| formula | space group | case | method | computed lowest direct band-gap energy E_dir [eV] | total energy per atom referenced to zero strain [meV per atom] | avg. in-plane stress (+ = tension) [GPa] |
|---|---|---|---|---|---|---|
| Hf2ZrTiO8 | Cmm2 | -1.2% biaxial strain in the (001) plane | DFT-HSE06 | 4.375 | 4.190 | -4.715 |